Relaxed structures from a DFT study of interstitial O near the interface of SiO2 on 4H-SiC(11-20)

They can include metastable forms and reference structures, such as a clean host or a free molecule. Learned potentials proposed many of the starting structures, and made any amorphous part.

A periodic cell (C160H8O115Si212, charge +1, net moment 1 μB), relaxed in HSE06:
495
Lattice="10.6618 10.0772 0 -10.6618 10.0772 0 0.455 0.5969 26.1351" pbc="T T T"
C -2.536 12.185 0.537
C 8.106 12.186 0.545
C -4.163 9.505 0.585
C 6.414 9.517 0.632
Si -7.844 10.222 0.615
C 2.811 12.128 0.633
C -7.825 12.155 0.586
Si 4.575 5.192 0.731
C -6.11 7.066 0.653
C 4.542 7.091 0.667
C -0.604 7.264 0.722
Si -4.315 7.609 0.662
Si 6.349 7.622 0.682
Si -2.453 10.275 0.696
Si 2.833 10.258 0.735
Si 8.122 10.284 0.731
Si 4.581 15.253 0.739
Si 1.035 2.636 0.774
C 0.951 4.543 0.786
C -4.318 4.587 0.846
Si -0.72 5.354 0.812
C -9.571 9.514 0.752
Si 1.018 12.695 0.764
Si -4.318 12.799 0.776
Si 6.337 12.798 0.794
C 0.93 14.587 0.782
C -4.322 14.673 0.83
Si -0.737 15.431 0.8
C -0.605 17.298 0.753
Si 1.131 7.731 0.898
Si 1.179 17.747 0.901
O 1.183 9.543 1.035
Si -1.631 2.728 2.147
Si -1.635 12.797 2.147
Si 0.139 0.172 2.226
C 3.688 4.565 2.248
C -3.383 7.108 2.223
C 7.278 7.102 2.233
Si -6.934 7.706 2.246
Si -1.616 7.77 2.237
C -6.957 9.612 2.181
C 3.69 9.617 2.245
C -1.588 9.653 2.239
C 9.024 9.658 2.239
Si -5.173 10.219 2.151
Si 5.471 10.227 2.189
Si -6.955 12.746 2.186
Si 3.707 12.745 2.225
Si -1.606 17.848 2.245
C 0.13 2.059 2.265
C -1.621 4.625 2.286
Si -3.402 5.222 2.326
Si 1.916 5.182 2.29
Si 3.729 7.714 2.269
Si 0.152 10.253 2.35
C -5.187 12.111 2.257
C 0.144 12.103 2.265
C 5.466 12.111 2.279
C 3.688 14.622 2.255
C -1.623 14.687 2.279
Si 1.915 15.231 2.295
Si -3.404 15.295 2.321
C 1.969 7.087 2.357
C 1.991 17.102 2.376
C -4.278 9.614 3.719
C 6.37 9.614 3.74
Si -7.841 10.243 3.739
C -7.856 12.138 3.736
C -2.514 12.161 3.725
C 8.143 12.167 3.727
Si 1.026 2.684 3.795
C -4.304 4.572 3.825
C 1.031 4.574 3.82
Si -0.741 5.213 3.822
Si 4.587 5.197 3.792
C -6.039 7.098 3.772
C -0.738 7.117 3.782
C 4.617 7.098 3.784
Si -4.272 7.729 3.769
Si 6.39 7.729 3.777
C -9.617 9.608 3.759
C 1.047 9.608 3.825
Si 2.822 10.248 3.803
Si -2.513 10.272 3.773
Si 8.141 10.273 3.77
C 2.804 12.134 3.766
Si -4.301 12.755 3.786
Si 1.029 12.758 3.815
Si 6.362 12.76 3.799
C -4.304 14.646 3.82
C 1.022 14.633 3.823
Si -0.745 15.289 3.817
Si 4.587 15.276 3.794
C -0.737 17.189 3.788
Si 1.046 17.795 3.827
Si 1.04 7.717 3.854
C 0.14 2.062 5.322
Si -1.634 2.693 5.298
C -1.633 4.581 5.338
C 3.698 4.572 5.322
Si -3.41 5.208 5.346
Si 1.926 5.2 5.349
C -3.398 7.104 5.311
C 7.263 7.103 5.315
Si -6.952 7.723 5.307
Si -1.631 7.733 5.324
Si 3.712 7.721 5.325
C -6.958 9.612 5.283
C -1.637 9.624 5.311
C 3.706 9.61 5.319
C 9.027 9.626 5.302
Si -10.514 10.246 5.306
Si -5.183 10.243 5.282
Si 5.48 10.245 5.303
C -5.187 12.135 5.313
C 0.135 12.136 5.335
C 5.473 12.136 5.325
Si -6.967 12.758 5.293
Si -1.638 12.772 5.302
Si 3.698 12.764 5.314
C -1.636 14.657 5.336
C 3.696 14.651 5.324
Si -3.411 15.284 5.344
Si 1.922 15.28 5.346
C 1.932 17.175 5.347
Si -1.628 17.811 5.322
C 1.936 7.096 5.357
Si 0.138 10.249 5.355
C -6.067 7.101 6.838
C 4.596 7.098 6.849
Si -4.294 7.727 6.845
C -9.63 9.617 6.844
C -4.302 9.616 6.828
C 6.364 9.615 6.839
Si -7.853 10.244 6.831
Si -2.53 10.25 6.849
Si 8.14 10.25 6.845
C -7.858 12.138 6.828
C -2.529 12.143 6.838
C 2.802 12.139 6.842
C 8.135 12.144 6.837
Si 1.027 2.685 6.864
C -4.3 4.576 6.87
C 1.032 4.574 6.873
Si -0.742 5.209 6.869
Si 4.588 5.203 6.861
C -0.737 7.106 6.853
Si 1.038 7.725 6.882
Si 6.37 7.727 6.851
C 1.032 9.614 6.871
Si 2.809 10.246 6.859
Si -4.306 12.763 6.857
Si 1.026 12.766 6.875
Si 6.359 12.765 6.864
C -4.3 14.652 6.868
C 1.03 14.652 6.874
Si -0.744 15.288 6.868
Si 4.588 15.284 6.861
C -0.738 17.184 6.854
Si 1.038 17.805 6.869
C 0.133 2.066 8.4
Si -1.641 2.69 8.387
C -1.633 4.579 8.393
C 3.697 4.573 8.39
Si -3.408 5.209 8.4
Si 1.924 5.206 8.409
C -3.403 7.104 8.376
C 1.929 7.102 8.404
C 7.259 7.103 8.382
Si -6.96 7.725 8.372
Si -1.63 7.73 8.39
Si 3.704 7.724 8.384
C -6.97 9.614 8.368
C -1.641 9.619 8.381
C 3.694 9.612 8.386
C 9.023 9.619 8.379
Si -5.196 10.246 8.373
Si 0.134 10.25 8.405
Si 5.469 10.246 8.384
C -5.197 12.14 8.389
C 0.131 12.143 8.408
C 5.465 12.14 8.395
Si -6.974 12.762 8.373
Si -1.643 12.768 8.389
Si 3.689 12.764 8.383
C -1.634 14.655 8.392
C 3.696 14.652 8.39
Si -3.409 15.286 8.4
Si 1.922 15.286 8.407
C 1.927 17.181 8.396
Si -1.629 17.807 8.389
Si 0.137 20.327 8.387
Si 1.018 2.69 9.948
C -4.297 4.576 9.932
C 1.034 4.577 9.942
Si -0.739 5.21 9.924
Si 4.59 5.204 9.928
C -6.064 7.098 9.891
C -0.732 7.105 9.918
C 4.599 7.097 9.902
Si -4.29 7.728 9.909
Si 1.038 7.73 9.937
Si 6.372 7.728 9.917
C -9.644 9.623 9.924
C -4.311 9.618 9.909
C 1.019 9.622 9.937
C 6.352 9.618 9.918
Si -7.867 10.244 9.909
Si -2.536 10.249 9.918
Si 2.796 10.243 9.925
Si 8.128 10.248 9.916
C -7.871 12.136 9.896
C -2.539 12.143 9.921
C 2.791 12.135 9.904
C 8.124 12.143 9.92
Si -4.314 12.765 9.935
Si 6.349 12.765 9.94
C -4.297 14.653 9.932
C 1.033 14.655 9.941
Si -0.74 15.287 9.924
Si 4.59 15.282 9.926
C -0.733 17.182 9.918
Si 1.037 17.808 9.928
Si 1.018 12.768 9.955
C -3.376 7.106 11.432
C 7.284 7.106 11.44
Si -6.955 7.715 11.417
Si 3.709 7.714 11.431
C -6.982 9.605 11.442
C -1.652 9.623 11.449
C 9.01 9.623 11.447
Si -5.218 10.254 11.444
Si -6.991 12.759 11.428
Si 3.671 12.758 11.435
C 0.113 2.082 11.503
Si -1.657 2.693 11.46
C -1.625 4.58 11.451
C 3.699 4.564 11.457
Si -3.401 5.209 11.462
Si 1.933 5.211 11.477
C 1.935 7.105 11.461
Si -1.607 7.737 11.456
C 3.682 9.604 11.457
Si 0.123 10.26 11.476
Si 5.446 10.253 11.455
C -5.216 12.145 11.472
C 5.447 12.144 11.478
C 0.113 12.159 11.511
Si -1.657 12.77 11.461
C 3.698 14.64 11.455
C -1.625 14.657 11.451
Si -3.402 15.286 11.464
Si 1.933 15.288 11.475
C 1.933 17.182 11.451
Si -1.608 17.814 11.456
Si 0.122 20.338 11.465
C -6.009 7.037 12.881
C 4.653 7.037 12.898
Si -4.278 7.742 12.938
C -7.929 12.114 12.9
C 2.734 12.113 12.909
C -4.283 4.572 13.011
C 1.081 4.625 13.045
Si -0.711 5.234 12.966
Si 4.599 5.16 13.002
C -0.705 7.116 12.997
Si 1.076 7.746 13.013
Si 6.386 7.741 12.952
C -4.357 9.633 12.971
C 1 9.622 13.007
C 6.306 9.632 12.985
Si -7.899 10.236 12.974
Si -2.578 10.229 12.979
Si 2.767 10.234 12.991
Si 8.085 10.229 12.98
C -2.577 12.126 12.988
C 8.085 12.126 12.989
Si -4.331 12.767 13.03
Si 6.331 12.766 13.034
C -4.282 14.649 13.014
C 1.081 14.7 13.043
Si 4.599 15.238 12.997
Si -0.711 15.31 12.965
C -0.706 17.192 12.994
Si 1.073 17.824 12.999
C 0.998 19.7 12.995
Si 1.017 2.727 13.054
Si 1.017 12.803 13.063
Si -1.684 2.735 14.435
Si -6.81 7.688 14.37
Si 3.861 7.686 14.396
Si -7.095 12.675 14.423
Si 3.57 12.676 14.429
Si -1.685 12.811 14.436
C -1.629 4.615 14.47
Si -3.381 5.305 14.489
C -3.403 7.165 14.482
C 2.078 7.212 14.534
C 7.264 7.163 14.497
Si -1.644 7.705 14.517
C -6.951 9.529 14.465
C 3.715 9.528 14.487
C -1.677 9.56 14.458
C 8.989 9.559 14.456
Si 0.033 10.221 14.505
Si 10.695 10.224 14.495
C -1.626 14.69 14.471
Si -3.378 15.38 14.493
C 2.073 17.289 14.513
Si -1.638 17.779 14.52
C 0.061 2.045 14.581
C 3.722 4.5 14.58
Si 1.992 5.331 14.592
Si -5.223 10.229 14.555
Si 5.446 10.226 14.576
C -5.308 12.124 14.552
C 0.059 12.118 14.591
C 5.358 12.124 14.562
C 3.724 14.58 14.576
Si 1.992 15.408 14.587
H -2.172 9.937 15.36
H 8.497 9.937 15.36
H -7.788 12.161 15.619
H 2.875 12.168 15.627
O -5.916 7.271 15.703
O 4.761 7.272 15.73
O -4.24 5.018 15.848
O 0.958 5.069 15.816
O -0.969 6.928 15.841
O -7.606 9.485 15.772
O -4.471 9.474 15.805
O 3.057 9.483 15.794
O 6.203 9.47 15.825
O -5.191 12.77 15.849
O 0.962 15.138 15.813
O -0.96 16.999 15.841
O 0.561 19.552 15.843
Si -0.648 5.322 15.902
Si -4.386 7.83 15.934
O 0.558 9.469 15.855
O 5.471 12.777 15.856
O -4.237 15.088 15.851
Si -0.643 15.391 15.905
Si 1.782 18.495 15.935
O 0.342 2.444 15.965
Si 6.296 7.825 15.967
Si 1.782 8.416 15.962
O -2.21 12.421 15.957
O 8.465 12.421 15.96
O 0.331 12.51 15.981
Si -5.678 14.356 15.979
Si 4.982 14.364 15.979
Si -0.962 2.817 16.928
Si -0.98 12.884 16.936
O -1.056 4.434 17.205
O -1.054 14.502 17.209
O 1.647 17.7 17.32
O 4.344 4.592 17.416
O -3.771 7.5 17.392
O 6.934 7.495 17.426
O 1.65 7.641 17.363
O 4.331 14.682 17.408
O -0.94 2.09 18.333
O -0.995 12.144 18.338
Si -3.605 8.106 18.886
Si 7.136 8.121 18.917
Si 1.671 17.864 18.918
Si 1.674 7.798 18.966
O -2.148 8.807 19.02
O 8.562 8.896 18.992
Si -6.133 14.35 18.978
Si 4.469 14.35 18.973
O 5.809 9.023 19.141
O -4.888 9.069 19.125
O -7.424 8.027 19.235
O 3.238 8.061 19.281
O -6.631 12.863 19.282
O 3.855 12.913 19.276
O 0.577 18.986 19.326
O 0.535 8.88 19.375
O 6.027 14.327 19.364
O -4.574 14.443 19.365
O 3.727 10.455 19.621
O -7.035 10.42 19.654
O 1.362 6.47 19.845
O 1.312 16.525 19.765
Si -1.337 2.13 19.893
O 3.688 5.291 19.881
Si -6.326 9.016 19.86
Si 4.375 9.03 19.871
Si -1.397 12.167 19.898
O 3.674 15.415 19.864
O -3.68 6.998 20.043
Si -0.919 9.165 20.026
Si -0.859 19.3 19.998
O -2.94 12.55 20.117
O 7.768 12.533 20.096
O 1.706 2.065 20.248
O 7.182 7.088 20.151
Si -7.378 11.839 20.248
Si 3.249 11.815 20.256
O 1.651 12.004 20.289
O -1.078 10.703 20.45
O 9.688 10.757 20.451
Si 6.836 13.724 20.623
Si -3.808 13.798 20.634
O -0.515 3.221 20.75
Si 2.375 15.782 20.743
Si 2.439 5.718 20.8
O -0.548 13.238 20.752
Si 0.972 3.017 21.323
O -3.021 4.862 21.3
Si 0.943 13.038 21.305
O -2.942 14.955 21.334
O -1.026 8.366 21.427
O -6.115 8.622 21.414
O 4.583 8.674 21.433
O 1.69 14.463 21.356
O -0.949 18.513 21.398
O 1.707 4.444 21.451
Si -3.714 6.3 21.49
Si -3.494 16.443 21.594
O -4.867 13.347 21.746
O -6.957 11.886 21.806
O 3.69 11.866 21.809
O 5.832 13.224 21.759
O 3.022 6.626 22.018
O 2.859 16.724 21.978
O -5.227 6.232 22.066
O 5.657 6.398 22.191
Si -6.381 7.332 22.354
Si 4.399 7.395 22.396
O -2.907 7.08 22.628
Si 4.982 12.237 22.677
Si -5.678 12.323 22.662
O -2.545 17.084 22.734
O 1.008 2.321 22.796
Si -1.877 8.284 22.786
O 0.994 12.398 22.799
Si -1.675 18.438 22.827
O 5.86 10.947 23.035
O -4.773 11.045 22.997
O -2.658 9.634 23.163
O 7.983 9.574 23.165
O 1.917 9.601 23.523
O -6.317 7.832 23.891
O 4.387 7.918 23.934
Si -3.48 10.789 23.913
O -0.927 7.892 24.035
C 0.87 9.639 24.008
Si 7.168 10.718 23.954
O -2.563 12.122 23.953
O 8.036 12.088 23.977
O -6.13 13.012 24.038
O -0.531 18.361 23.978
O -0.634 3.751 24.081
O 4.532 12.938 24.055
O -0.586 13.855 24.141
Si 0.855 3.134 24.179
Si 0.874 13.186 24.188
O 2.213 4.032 24.37
O 2.234 14.071 24.391
O -3.057 4.554 24.47
O -3.052 14.639 24.463
Si -2.027 3.283 24.776
Si -2.003 13.389 24.783
Si 3.635 3.679 25.132
Si 3.654 13.705 25.144
Si -0.383 8.829 25.223
Si -6.711 8.324 25.368
Si 3.965 8.385 25.399
O 6.451 10.436 25.417
O -4.122 10.479 25.387
Si -0.356 19.053 25.418
Si -2.884 5.776 25.541
O -3.233 7.383 25.481
O 7.438 7.414 25.486
O -6.777 9.964 25.479
O 9.147 10.103 25.549
Si -2.89 15.875 25.526
O 0.969 20.028 25.549
O 0.771 2.452 25.65
O 4.309 5.108 25.551
O 3.781 10.021 25.581
O -1.225 10.171 25.57
O 0.829 12.42 25.632
O 4.33 15.12 25.574
O -1.277 5.648 25.732
O 2.429 7.891 25.722
H -4.627 12.963 25.738
O -1.286 15.74 25.706
O 2.466 17.808 25.719
H 6.016 12.957 25.765
H 1.923 5.536 26.045
H 1.911 15.581 26.047

A periodic cell (C160H8O115Si212), relaxed in HSE06:
495
Lattice="10.6618 10.0772 0 -10.6618 10.0772 0 0.455 0.5969 26.1351" pbc="T T T"
C -4.184 9.505 0.546
C -2.577 12.242 0.538
Si -4.298 7.602 0.646
C 6.416 9.524 0.629
Si -7.849 10.22 0.634
Si 2.819 10.232 0.646
C -7.82 12.138 0.597
C 2.828 12.156 0.601
C 8.11 12.179 0.566
Si 4.569 5.197 0.75
C -6.102 7.077 0.68
C 4.545 7.081 0.674
Si 6.339 7.63 0.686
C 1.093 9.514 0.742
Si -2.516 10.345 0.659
Si 8.122 10.278 0.744
Si 1.039 2.592 0.79
C 0.951 4.47 0.826
C -9.574 9.506 0.764
Si 1.027 12.723 0.785
Si -4.339 12.828 0.788
Si 6.335 12.791 0.801
C 0.94 14.615 0.803
C -4.33 14.694 0.843
Si 4.581 15.266 0.751
Si -0.736 15.432 0.811
C -0.604 17.297 0.759
C -4.324 4.577 0.86
Si -0.729 5.232 0.907
C -0.575 7.098 0.91
Si 1.179 7.659 0.897
Si 1.185 17.741 0.905
Si -5.182 10.213 2.141
Si -1.644 12.818 2.141
Si 0.133 0.151 2.241
Si -1.644 2.685 2.186
C -3.384 7.088 2.226
C 7.273 7.109 2.238
C -6.964 9.609 2.197
C -1.643 9.646 2.184
C 3.68 9.611 2.214
Si 0.126 10.245 2.211
Si 5.453 10.22 2.181
Si -6.957 12.733 2.197
Si 3.699 12.742 2.202
C 0.124 2.029 2.283
C 3.692 4.542 2.264
Si 1.919 5.144 2.314
Si -3.41 5.2 2.342
Si -6.932 7.706 2.261
Si -1.616 7.749 2.311
Si 3.72 7.708 2.265
C 9.019 9.648 2.253
C -5.193 12.105 2.263
C 0.116 12.13 2.265
C 5.46 12.104 2.282
C 3.688 14.624 2.263
C -1.632 14.703 2.289
Si 1.918 15.237 2.309
Si -3.41 15.305 2.33
Si -1.61 17.842 2.251
C -1.647 4.554 2.353
C 1.985 7.023 2.384
C 1.993 17.106 2.389
C -4.293 9.605 3.715
C 6.357 9.605 3.74
Si -2.526 10.264 3.737
C -7.862 12.126 3.748
C 2.791 12.129 3.75
C -2.523 12.158 3.718
Si 1.017 2.664 3.808
C 1.022 4.548 3.842
C -4.314 4.559 3.841
Si 4.583 5.191 3.798
C -6.043 7.09 3.786
C -0.74 7.094 3.836
C 4.616 7.09 3.786
Si -4.277 7.719 3.768
Si 1.038 7.708 3.836
Si 6.382 7.724 3.78
C -9.621 9.598 3.774
C 1.025 9.599 3.755
Si -7.846 10.235 3.751
Si 2.8 10.238 3.756
Si 8.128 10.253 3.782
C 8.128 12.137 3.754
Si -4.305 12.75 3.787
Si 6.35 12.746 3.804
Si 1.011 12.751 3.8
C -4.308 14.641 3.827
C 1.019 14.632 3.831
Si -0.746 15.287 3.821
Si 4.581 15.268 3.8
C -0.739 17.186 3.797
Si 1.044 17.788 3.836
Si -0.748 5.189 3.854
C 0.13 2.047 5.337
Si -1.645 2.677 5.313
C 3.693 4.564 5.329
C -3.404 7.095 5.317
C 7.259 7.096 5.319
Si -6.956 7.715 5.315
Si -1.635 7.724 5.343
Si 3.703 7.716 5.316
C -6.964 9.604 5.294
C -1.646 9.617 5.289
C 3.687 9.605 5.298
C 9.02 9.612 5.314
Si -10.522 10.234 5.316
Si -5.19 10.235 5.279
Si 0.134 10.237 5.304
Si 5.463 10.236 5.294
C -5.194 12.128 5.317
C 0.129 12.127 5.328
C 5.46 12.127 5.33
Si -6.972 12.752 5.297
Si -1.643 12.762 5.292
Si 3.683 12.753 5.301
C -1.64 14.649 5.339
C 3.688 14.642 5.33
Si -3.414 15.277 5.346
Si 1.917 15.272 5.349
Si -1.632 17.801 5.327
C -1.644 4.564 5.364
Si -3.417 5.198 5.355
Si 1.92 5.194 5.354
C 1.928 7.09 5.357
C 1.929 17.167 5.358
C -6.072 7.093 6.847
C 4.591 7.093 6.846
Si -4.3 7.72 6.846
Si 6.364 7.72 6.849
C -4.306 9.609 6.827
C 1.021 9.609 6.846
C 6.353 9.608 6.836
Si -7.858 10.237 6.837
Si -2.532 10.244 6.833
Si 2.798 10.238 6.839
Si 8.129 10.24 6.849
C -7.864 12.131 6.835
C -2.534 12.137 6.835
C 2.794 12.131 6.838
Si 1.021 2.678 6.87
C -4.308 4.567 6.879
C 1.026 4.567 6.882
Si -0.748 5.201 6.881
Si 4.584 5.199 6.861
C -0.743 7.099 6.872
Si 1.032 7.72 6.875
C -9.635 9.608 6.854
C 8.125 12.133 6.851
Si -4.31 12.756 6.855
Si 1.018 12.756 6.865
Si 6.349 12.755 6.865
C -4.305 14.645 6.872
C 1.025 14.644 6.878
Si -0.748 15.279 6.867
Si 4.581 15.276 6.862
C -0.741 17.174 6.86
Si 1.034 17.797 6.875
C 0.127 2.059 8.409
Si -1.648 2.683 8.392
C -1.64 4.571 8.404
C 3.693 4.568 8.393
Si -3.414 5.203 8.403
Si 1.919 5.202 8.409
C -3.408 7.098 8.382
C 1.924 7.098 8.401
C 7.256 7.097 8.382
Si -6.963 7.719 8.377
Si -1.635 7.725 8.395
Si 3.699 7.719 8.377
C -6.974 9.607 8.375
C -1.647 9.614 8.374
C 3.685 9.607 8.376
C 9.017 9.611 8.383
Si -5.199 10.24 8.372
Si 0.129 10.244 8.386
Si 5.46 10.24 8.378
C -5.201 12.134 8.391
C 0.126 12.137 8.404
C 5.457 12.133 8.398
Si -6.978 12.757 8.375
Si -1.648 12.761 8.382
Si 3.681 12.756 8.377
C -1.639 14.649 8.393
C 3.691 14.645 8.394
Si -3.412 15.28 8.398
Si 1.918 15.278 8.407
C 1.924 17.174 8.403
Si -1.633 17.8 8.389
Si 0.131 20.32 8.391
C -4.302 4.572 9.936
C 1.031 4.573 9.944
Si -0.743 5.205 9.927
Si 4.587 5.2 9.925
C -6.067 7.093 9.898
C -0.736 7.101 9.923
C 4.596 7.093 9.897
Si -4.295 7.724 9.912
Si 1.034 7.726 9.93
Si 6.369 7.723 9.912
C -9.647 9.617 9.93
C -4.315 9.614 9.912
C 1.013 9.618 9.926
C 6.347 9.613 9.915
Si -7.869 10.239 9.913
Si -2.539 10.244 9.911
Si 2.79 10.239 9.913
Si 8.123 10.243 9.916
C -7.874 12.131 9.9
C -2.543 12.139 9.919
C 2.786 12.13 9.902
C 8.118 12.137 9.926
Si -4.318 12.761 9.934
Si 1.013 12.762 9.947
Si 6.343 12.76 9.938
C -4.3 14.649 9.933
C 1.03 14.649 9.943
Si -0.743 15.282 9.921
Si 4.586 15.277 9.927
C -0.735 17.177 9.919
Si 1.035 17.803 9.932
Si 1.014 2.685 9.951
C -3.38 7.103 11.437
C 7.284 7.102 11.438
Si -6.957 7.711 11.423
Si 3.707 7.711 11.422
C -6.983 9.601 11.449
C -1.655 9.621 11.445
C 3.678 9.601 11.447
C 9.008 9.62 11.448
Si 5.442 10.249 11.448
Si -5.22 10.25 11.447
Si -6.994 12.755 11.429
Si 3.667 12.755 11.43
C -1.627 14.654 11.45
C 0.11 2.078 11.509
Si -1.66 2.689 11.461
C -1.628 4.577 11.455
C 3.697 4.56 11.456
Si -3.404 5.206 11.462
Si 1.932 5.208 11.474
C 1.933 7.102 11.454
Si -1.61 7.734 11.456
Si 0.119 10.257 11.466
C -5.218 12.142 11.475
C 5.443 12.141 11.477
C 0.109 12.155 11.505
Si -1.66 12.766 11.455
C 3.696 14.637 11.459
Si -3.403 15.283 11.461
Si 1.931 15.285 11.475
C 1.932 17.179 11.459
Si -1.609 17.811 11.453
Si 0.12 20.334 11.469
C -6.012 7.035 12.89
C 4.655 7.034 12.888
Si -4.279 7.74 12.944
Si 6.386 7.74 12.945
C -7.929 12.111 12.906
C 2.732 12.111 12.905
C -4.284 4.569 13.012
C 1.081 4.621 13.042
Si -0.71 5.232 12.963
Si 4.599 5.158 12.996
C -0.706 7.114 12.996
Si 1.075 7.744 13
C -4.358 9.63 12.978
C 0.998 9.62 12.999
C 6.305 9.63 12.977
Si -7.898 10.233 12.981
Si -2.579 10.228 12.976
Si 2.764 10.232 12.978
Si 8.083 10.228 12.978
C -2.58 12.125 12.985
C 8.082 12.125 12.99
Si -4.333 12.764 13.03
Si 6.328 12.764 13.031
C -4.282 14.647 13.012
C 1.081 14.699 13.044
Si 4.598 15.235 12.999
Si -0.71 15.31 12.96
C -0.706 17.192 12.993
Si 1.074 17.823 13.007
C 0.998 19.698 13.001
Si 1.016 2.724 13.058
Si 1.015 12.8 13.053
Si -1.685 2.734 14.434
Si -6.808 7.686 14.383
Si 3.862 7.685 14.381
Si -7.093 12.675 14.425
Si 3.567 12.674 14.426
Si -1.685 12.813 14.427
C -1.625 4.614 14.468
Si -3.375 5.303 14.484
C -3.401 7.162 14.488
C 2.081 7.208 14.512
C 7.262 7.166 14.494
Si -1.642 7.704 14.516
C -6.95 9.528 14.477
C 3.715 9.527 14.471
C -1.676 9.56 14.456
C 8.987 9.562 14.456
Si 0.034 10.219 14.5
Si 10.695 10.223 14.499
C -1.625 14.694 14.464
Si -3.376 15.383 14.486
C 2.074 17.289 14.528
Si -1.641 17.785 14.512
C 0.059 2.043 14.587
C 3.724 4.5 14.574
Si 1.994 5.33 14.584
Si -5.22 10.224 14.566
Si 5.443 10.226 14.563
C -5.306 12.122 14.558
C 0.059 12.119 14.58
C 5.354 12.122 14.556
C 3.724 14.576 14.581
Si 1.994 15.408 14.589
H -2.169 9.936 15.359
H 8.494 9.937 15.36
H -7.787 12.167 15.624
H 2.875 12.162 15.625
O -5.911 7.265 15.714
O 4.759 7.274 15.718
O -4.228 5.008 15.844
O 0.961 5.066 15.809
O -0.964 6.927 15.839
O -7.604 9.484 15.785
O -4.466 9.465 15.815
O 0.562 9.46 15.846
O 3.056 9.482 15.775
O 6.198 9.476 15.816
O -4.231 15.091 15.846
O 0.961 15.149 15.815
O -0.96 17.013 15.835
O 0.561 19.551 15.848
Si -0.644 5.321 15.898
Si 1.788 8.407 15.935
O -5.191 12.776 15.853
O 5.473 12.77 15.852
Si -0.644 15.408 15.893
O 0.333 2.441 15.974
Si -4.379 7.819 15.952
Si 6.291 7.832 15.962
O -2.204 12.431 15.952
O 8.456 12.426 15.957
O 0.336 12.53 15.961
Si -5.675 14.366 15.972
Si 4.993 14.358 15.977
Si 1.783 18.495 15.956
Si -0.975 2.821 16.93
Si -0.971 12.915 16.915
O -1.056 4.439 17.203
O -1.063 14.529 17.196
O 1.685 7.593 17.314
O 4.349 4.629 17.401
O -3.766 7.48 17.414
O 6.92 7.518 17.427
O 4.376 14.685 17.418
O 1.651 17.727 17.361
O -0.979 2.1 18.339
O -0.95 12.2 18.323
O -2.113 8.996 18.792
Si 1.711 7.836 18.906
Si -3.521 8.178 18.865
Si 7.134 8.153 18.914
O 8.572 8.905 18.983
Si -6.146 14.406 18.969
Si 4.551 14.402 18.988
Si 1.691 17.942 18.959
O -4.844 9.077 19.115
O 5.826 9.084 19.147
O -7.403 8.125 19.246
O 3.275 8.101 19.206
O 0.593 8.976 19.204
O 4.093 12.908 19.303
O -6.745 12.965 19.28
O 0.581 19.066 19.334
O -4.585 14.425 19.353
O 6.091 14.547 19.423
O -6.918 10.513 19.642
O 3.691 10.475 19.657
O 3.714 5.4 19.846
O 1.369 6.55 19.837
Si -0.872 9.286 19.811
O 3.648 15.413 19.831
Si -1.374 2.176 19.9
Si -6.271 9.083 19.863
Si 4.381 9.062 19.863
Si -1.338 12.252 19.884
O 1.36 16.642 19.873
Si -0.869 19.344 20.004
O 7.167 7.109 20.137
O -3.411 7.186 20.129
O -2.889 12.593 20.106
O 7.748 12.654 20.108
O 1.667 2.007 20.259
Si -7.398 11.885 20.251
Si 3.34 11.885 20.267
O 1.759 12.183 20.262
O -0.977 10.782 20.389
O 9.606 10.794 20.462
Si -3.803 13.807 20.627
O -0.513 3.251 20.735
O -0.487 13.317 20.736
Si 6.887 13.889 20.671
Si 2.442 5.758 20.77
Si 2.437 15.846 20.794
O -1.075 8.413 21.13
Si 0.971 3.023 21.306
O -2.881 4.971 21.337
Si 0.997 13.129 21.323
O -2.947 14.977 21.315
O 1.736 4.441 21.359
O -6.068 8.71 21.419
O 4.571 8.672 21.417
O 1.7 14.573 21.441
O -0.936 18.548 21.399
Si -3.412 6.47 21.583
Si -3.502 16.462 21.581
O -4.854 13.325 21.727
O 3.77 11.933 21.816
O -7 11.969 21.809
O 5.867 13.401 21.804
O 3.006 6.636 22.013
O 3.073 16.719 22.001
O 5.647 6.394 22.164
O -4.931 6.468 22.157
Si -6.218 7.421 22.382
Si 4.393 7.392 22.386
Si -1.669 8.554 22.61
O -2.46 7.143 22.715
Si -5.697 12.342 22.663
Si 5.046 12.352 22.692
O -2.552 17.114 22.71
O 0.995 2.362 22.791
O 1.021 12.437 22.797
Si -1.672 18.459 22.826
O -2.733 9.696 23.017
O -4.858 11.025 22.994
O 5.937 11.064 23.017
O 7.99 9.596 23.165
O -0.357 8.887 23.506
O -6.255 7.904 23.918
O 4.391 7.902 23.915
Si -3.525 10.813 23.879
O -2.734 12.231 23.882
Si 7.213 10.763 23.959
O 8.127 12.103 23.981
O -6.118 13.05 24.038
O -0.533 18.365 23.98
O -0.604 3.802 24.121
O 4.548 13.019 24.061
O -0.645 13.85 24.058
Si 0.867 3.151 24.191
Si 0.851 13.253 24.182
O 2.226 4.038 24.377
O 2.225 14.126 24.373
O -3.041 4.552 24.485
O -3.081 14.703 24.452
Si -2.059 13.422 24.745
Si -1.992 3.303 24.807
Si -0.323 9.418 25.013
Si 3.641 3.682 25.15
Si 3.64 13.76 25.148
O -4.164 10.449 25.349
O -1.418 10.552 25.333
O -3.309 7.349 25.441
Si -6.69 8.341 25.396
Si 3.956 8.349 25.392
O 6.494 10.487 25.413
Si -0.354 19.049 25.426
O 7.453 7.434 25.495
O -6.781 9.977 25.5
O 1.085 10.037 25.485
O 3.889 9.985 25.512
Si -2.891 15.896 25.545
O 0.786 2.431 25.644
O 4.307 5.106 25.575
Si -2.887 5.774 25.559
O 9.156 10.102 25.562
O 0.758 12.569 25.649
O 4.321 15.179 25.57
O 0.975 20.018 25.557
O 2.462 7.747 25.704
O -1.283 15.732 25.714
O 2.484 17.813 25.725
O -1.285 5.636 25.796
H -4.653 12.991 25.753
H 6.024 12.955 25.766
O -0.791 8.146 25.875
H 1.879 5.502 26.079
H 1.919 15.613 26.069
